Computed values

1. RbNaLi2Te2 (#99): DFT-HSE06 electron effective mass m* 0.26 m₀
2. Al5P4Sb (I-4m2): PBEsol+D3(BJ) (remark: doubtful) electron effective mass m* 0.33 m₀
3. KCdP (#187): DFT-r2SCAN electron effective mass m* 0.08 m₀
4. CsRbInGaO4 (I-4): MGGAC electron effective mass m* 0.39 m₀
5. ZnTa2O6 (#44): DFT-r2SCAN (remark: doubtful) electron effective mass m* 0.80 m₀
6. Zn3Ga3Sb2AsS3 (#8): SCAN+rVV10 electron effective mass m* 0.12 m₀
7. Mg2Hg2STe3 (#25): r2SCAN-L electron effective mass m* 0.11 m₀
8. KZrPO5 (#15): DFT-PBEsol electron effective mass m* 1.34 m₀
9. Pb3GeSe4 (#123): DFT-r2SCAN electron effective mass m* 0.15 m₀
10. La4Ni3PtBi4 (#215): DFT-r2SCAN electron effective mass m* 0.32 m₀
11. Pb3Sn3Se2S4 (P1): revTPSS (remark: doubtful) electron effective mass m* 0.24 m₀
12. Mg2GeSiN4 (#82): DFT-PBEsol electron effective mass m* 0.35 m₀
13. RbRhSe2 (R3m): DFT-r2SCAN electron effective mass m* 0.36 m₀
14. TaNb3Ni4Ga4 (P-43m): DFT-r2SCAN electron effective mass m* 0.42 m₀
15. ZnPb3S4 (#12): PBEsol+U electron effective mass m* 0.22 m₀
16. Al2InGaNSb3 (#38): DFT-HSE06 (remark: doubtful) electron effective mass m* 0.58 m₀